Simulation summary

- monoclinic ScHf₂NbC₄ [No. 10]: r2SCAN field gradient Vzz (Sc) -0.52 ×10²¹ V/m², field gradient's asymmetry (Sc) 0.68, quadrupole coupling size (Sc) 2.75 MHz, highest NQR line (Sc) 0.562 MHz, field gradient Vzz (Nb) -3.38 ×10²¹ V/m², field gradient's asymmetry (Nb) 0.64